Calculated properties

Q: What does optB88-vdW//rev-vdW-DF2 give for the reaction Ir(CH2CHCHCH2)(Cp)* → Ir(cyclo[CCHCHCHCH])(CH2CHCHCH2)* + H* on Ir(111) precovered with 5.6 NH per nm² (1.61 nm² cell) (remark: the same calculation in rev-vdW-DF2 missed its lab check on clean surfaces' barriers; the layer has a lower arrangement that the search missed; counts from the reactant's rearranged layer; the top may be too high, as its layer is in a higher form than the reactant's; the search may have missed a lower arrangement of the layer; it binds differently on the clean surface)?
A: The energy of the transition state less that on the clean surface, both relative to the gas is 0.24 eV.

Task: estimate the optB88-vdW//rev-vdW-DF2 result for the reaction AlH3(N(CH3)3)* → AlH2(N(CH3)3)* + H* on Al-terminated θ-CuAl2(001) precovered with 2.2 hfac per nm² (1.83 nm² cell, hfac: hexafluoroacetylacetonate) (remark: the same calculation in rev-vdW-DF2 missed its lab check on clean surfaces' barriers; the layer has a lower arrangement that the search missed; counts from the reactant's rearranged layer; the top may be too high, as its layer is in a higher form than the reactant's; the search may have missed a lower arrangement of the layer; the clean surface's cell may differ in width).
Answer: energy of the transition state less that on the clean surface, both relative to the gas -0.63 eV

Q: What does r²SCAN+rVV10//rev-vdW-DF2 give for the surface reaction HCOOH* → HCO* + OH* on the (111) facet of Rh precovered with 1.3 acac nm⁻² (1.57 nm² cell, acac: acetylacetonate) (remark: the same calculation in rev-vdW-DF2 missed its lab check on clean surfaces' barriers; the barrier may be too high, as the path starts above the reactants' lowest state; the slab's lower magnetic state isn't used; the clean surface's value is doubtful; the clean surface's cell may differ in width)?
A: The energy of the transition state less that on the clean surface, both relative to the gas is -0.02 eV.

Task: estimate the r²SCAN+rVV10//rev-vdW-DF2 result for the reaction Pt(CH3)3(Cp)* → Pt(CH3)2(Cp)* + CH3* on Si-terminated PtSi(011) (axes b < a < c) precovered with 5.7 I per nm² (1.58 nm² cell) (remark: the same calculation in rev-vdW-DF2 missed its lab check on clean surfaces' barriers; the surface itself rearranges; it binds differently on the clean surface).
Answer: energy of the transition state less that on the clean surface, both relative to the gas 1.30 eV

Task: estimate the rev-vdW-DF2 result for the reaction Ni(iPr-dad)2* → Ni(CH3CH(CH3)NCHCHNC(CH3)CH3)(iPr-dad)* + H* on Ni/Si-terminated NiSi(111) precovered with 3.9 CH3 per nm² (1.54 nm² cell, iPr-dad: 1,4-diisopropyl-1,4-diazabutadiene) (remark: this method missed its lab check on clean surfaces' barriers; it binds differently on the clean surface).
Answer: energy of the transition state less that on the clean surface, both relative to the gas 1.10 eV

Q: What does RPBE//rev-vdW-DF2 give for the dissociation of adsorbed Nb(CH3)3Cl2 into adsorbed Nb(CH3)3Cl and Cl on the I-covered, Si-terminated NbSi2(10-12) surface (5.2 I nm⁻²) (periodic surface cell of 1.53 square nanometres) (remark: the surface itself rearranges; the layer rearranges into a higher form than its reference, and a lower one may exist; it binds differently on the clean surface)?
A: The energy of the transition state less that on the clean surface, both relative to the gas is 3.35 eV.

Task: estimate the rev-vdW-DF2 result for the reaction Ru(CH2CHCHCH2)(PhEt)* → Ru(cyclo[C(CHCH3)CHCHCHCHCH])(CH2CHCHCH2)* + H* on Ru(0001) precovered with 0.6 PhEt per nm² (1.59 nm² cell, PhEt: ethylbenzene) (remark: this method missed its lab check on clean surfaces' barriers; the barrier may be far too high, as the path may not begin at the reactant's lowest pose).
Answer: energy of the transition state less that on the clean surface, both relative to the gas 0.39 eV

Q: What does r²SCAN+rVV10//rev-vdW-DF2 give for the reaction MoHCp(CO)3* → MoH(CO)3* + (Cp)* on Mo(110) precovered with 1.7 (Cp) per nm² (periodic surface cell of 1.75 square nanometres) (remark: the same calculation in rev-vdW-DF2 missed its lab check on clean surfaces' barriers; only an estimate, as no saddle converged; the clean surface's value is doubtful)?
A: The energy of the transition state less that on the clean surface, both relative to the gas is 0.22 eV.

Task: estimate the r²SCAN+rVV10//rev-vdW-DF2 result for the reaction Si3H8* → SiH3SiHSiH3* + H* on Si-terminated C54-TiSi2(111) precovered with 5.9 I per nm² (1.36 nm² cell) (remark: the same calculation in rev-vdW-DF2 missed its lab check on clean surfaces' barriers; the layer has a lower arrangement that the search missed; it binds differently on the clean surface; the clean surface's value is doubtful).
Answer: energy of the transition state less that on the clean surface, both relative to the gas 1.57 eV

Q: What does optB88-vdW//rev-vdW-DF2 give for the reaction AlI* → Al* + I* on Al/Co-terminated CoAl(110) precovered with 5.5 P per nm² (0.91 nm² cell) (remark: the same calculation in rev-vdW-DF2 missed its lab check on clean surfaces' barriers; the clean surface's value is doubtful)?
A: The energy of the transition state less that on the clean surface, both relative to the gas is 0.91 eV.

Q: What does optB88-vdW//rev-vdW-DF2 give for the dissociation of adsorbed CCCHCCC into adsorbed CCHCC and C2 on mixed Al/Ir-terminated IrAl(110) precovered with 15.6 aluminum atoms per nm² (periodic surface cell of 1.02 square nanometres) (remark: the same calculation in rev-vdW-DF2 missed its lab check on clean surfaces' barriers; the barrier may be too high, as the path starts above the reactants' lowest state)?
A: The energy of the transition state less that on the clean surface, both relative to the gas is 0.31 eV.

Q: What does rev-vdW-DF2 give for the reaction AlH3(N(CH3)3)* → AlH3* + N(CH3)3* on Al-terminated RuAl(100) precovered with 2.5 (EtCp) per nm² (periodic surface cell of 1.61 square nanometres) (remark: this method missed its lab check on clean surfaces' barriers; the barrier may be too high, as the path starts above the reactants' lowest state; the layer rearranges into a higher form than its reference, and a lower one may exist; the search may have missed a lower arrangement of the layer; only an estimate, as no saddle converged; the clean surface's cell may differ in width)?
A: The energy of the transition state less that on the clean surface, both relative to the gas is 0.49 eV.

Task: estimate the RPBE//rev-vdW-DF2 result for the SiH2Cl2* → SiHCl2* + H* step on Si-terminated CoSi2(111) at a 1,4-diisopropyl-1,4-diazabutadiene (iPr-dad) precoverage of 0.7 nm⁻² (1.49 nm² cell, iPr-dad: 1,4-diisopropyl-1,4-diazabutadiene) (remark: the saddle is mainly another motion than the bond's breaking; the clean surface's cell may differ in width; the clean surface's value is doubtful).
Answer: energy of the transition state less that on the clean surface, both relative to the gas 0.11 eV

Task: estimate the rev-vdW-DF2 result for the reaction TiCl4* → TiCl3* + Cl* on Al-terminated γ-TiAl(110) precovered with 6.6 C2H5 per nm² (1.37 nm² cell) (remark: this method missed its lab check on clean surfaces' barriers; the saddle has no imaginary mode on a rigid slab; the surface itself rearranges; the layer rearranges into a higher form than its reference, and a lower one may exist; may include a further rebuilding of the surface; it binds differently on the clean surface).
Answer: energy of the transition state less that on the clean surface, both relative to the gas 3.07 eV

Task: estimate the r²SCAN+rVV10//rev-vdW-DF2 result for the reaction Si3H8* + F* → SiH3SiH2SiH2* + HF* on Ru/Si-terminated CsCl-type RuSi(110) precovered with 12.3 F per nm² (periodic surface cell of 0.97 square nanometres) (remark: the same calculation in rev-vdW-DF2 missed its lab check on clean surfaces' barriers; the layer has a lower arrangement that the search missed; the barrier may be too high, as the path starts above the reactants' lowest state; the surface itself rearranges; the layer rearranges into a lower form than its reference; may include a further rebuilding of the surface; the clean surface was searched harder than the layer).
Answer: energy of the transition state less that on the clean surface, both relative to the gas 2.74 eV

Q: What does r²SCAN+rVV10//rev-vdW-DF2 give for SiH3CH3* → SiH2CH3* + H* on F-precovered, Si-terminated tetragonal WSi2(112) (16.9 F/nm²) (periodic surface cell of 1.24 square nanometres) (remark: the same calculation in rev-vdW-DF2 missed its lab check on clean surfaces' barriers; the layer has a lower arrangement that the search missed; the surface itself rearranges; counts from the reactant's rearranged layer; the top may be too high, as its layer is in a higher form than the reactant's; may include a further rebuilding of the surface; it binds differently on the clean surface)?
A: The energy of the transition state less that on the clean surface, both relative to the gas is 1.37 eV.

Task: estimate the r²SCAN+rVV10//rev-vdW-DF2 result for the reaction Ta((CH3)3CN)(N(CH3)2)* → Ta(N(CH3)2)* + (CH3)3CN* on Al-terminated Al3Ta(110) precovered with 17.2 Al per nm² (periodic surface cell of 1.4 square nanometres) (remark: the same calculation in rev-vdW-DF2 missed its lab check on clean surfaces' barriers; the barrier may be too high, as the path starts above the reactants' lowest state; the saddle has no imaginary mode on a rigid slab; the surface itself rearranges; a lower path, on which other bonds change too, may exist).
Answer: energy of the transition state less that on the clean surface, both relative to the gas -0.25 eV

Task: estimate the RPBE//rev-vdW-DF2 result for the reaction Ni(CH2CHCH2)2* → Ni(CH2CHCH2)* + CH2CHCH2* on Ni-terminated δ-Ni2Si(100) (axes b < a < c) precovered with 13.4 Si per nm² (periodic surface cell of 1.05 square nanometres) (remark: the surface itself rearranges; the clean surface was searched harder than the layer; it binds differently on the clean surface).
Answer: energy of the transition state less that on the clean surface, both relative to the gas -0.17 eV

Task: estimate the rev-vdW-DF2 result for the reaction SiH3N(CH3)2* → SiH2N(CH3)2* + H* on Si-terminated tetragonal MoSi2(112) precovered with 4.0 N(CH3)2 per nm² (1.24 nm² cell) (remark: this method missed its lab check on clean surfaces' barriers; the surface itself rearranges; it binds differently on the clean surface).
Answer: energy of the transition state less that on the clean surface, both relative to the gas 1.75 eV

Task: estimate the rev-vdW-DF2 result for the reaction SiHCl3* → SiHCl2* + Cl* on Si-terminated Mo3Si(110) precovered with 8.9 Cl per nm² (1.35 nm² cell) (remark: this method missed its lab check on clean surfaces' barriers; the saddle has no imaginary mode on a rigid slab; the surface itself rearranges; the layer rearranges into a higher form than its reference, and a lower one may exist; DFT didn't follow the whole path; the saddle is mainly another motion than the bond's breaking; it binds differently on the clean surface; the clean surface's value is doubtful).
Answer: energy of the transition state less that on the clean surface, both relative to the gas 3.37 eV

Task: estimate the r²SCAN+rVV10//rev-vdW-DF2 result for the reaction ScCp2Cl* → ScCp2* + Cl* on Al/Sc-terminated Al3Sc(111) precovered with 3.4 CH3CH(CH2)CH3 per nm² (2.03 nm² cell) (remark: the same calculation in rev-vdW-DF2 missed its lab check on clean surfaces' barriers; the barrier may be too high, as the path starts above the reactants' lowest state; it binds differently on the clean surface).
Answer: energy of the transition state less that on the clean surface, both relative to the gas 2.10 eV

Q: What does optB88-vdW//rev-vdW-DF2 give for the reaction Co(CO)4* → Co(CO)3* + CO* on Co/Si-terminated CoSi(100) precovered with 2.6 N(CH3)2 per nm² (1.17 nm² cell) (remark: the same calculation in rev-vdW-DF2 missed its lab check on clean surfaces' barriers; the barrier may be too high, as the path starts above the reactants' lowest state; the saddle is mainly another motion than the bond's breaking; the clean surface's value is doubtful)?
A: The energy of the transition state less that on the clean surface, both relative to the gas is 0.47 eV.